Simulation summary

- rhombohedral Ga2Pt2ScZn2 [No. 166]: PET-MAD-S 1.6 (machine-learned potential) lowest optical-branch frequency at the BZ center (negative for an imaginary mode) 66.63 cm^-1
- rhombohedral MoNbP3V [No. 146]: hybrid DFT (HSE06) D(E) averaged from about 0.2 eV below to about 0.2 eV above E_F 0.405 states/eV per atom
- orthorhombic GeSi2Ti2V [No. 65]: DFT (PBEsol) θ_D^el 427.8 K
- YCo2Ge2 [I4/mmm], +3% biaxial strain in the (001) plane: hybrid DFT (HSE06) (remark: without LO-TO splitting) top zone-centre optical mode 288 cm^-1